Formula  Functional  RI (long-wavelength limit)  Electronic contribution to the dielectric constant  Real part of the complex refractive index at 589 nm  Long-wavelength refractive-index anisotropy  Optical anisotropy Δn (589 nm)  Abbe no.
K2NiF4-type Ba2ZrO4  r2SCAN shifted to the HSE06 gap  1.98  3.91  2.02  0.047  0.051  36